CCSD(T)//ωB97X-D3(BJ) run on reaction Se(OH)(g) + e⁻ → Se(g) + OH⁺(g) + 2e⁻ (remark: not checked against measurements) finished: E_th (thermochemical, 0 K) = 15.69 eV